DFT results

We ran r2SCAN on a neutral F vacancy (site 5 of 6) in K2AsHF6 in P1 (30-atom cell) and found that its cell spin magnetic moment is 1 μ_B and its largest atomic spin magnetic moment is 0.209 μ_B.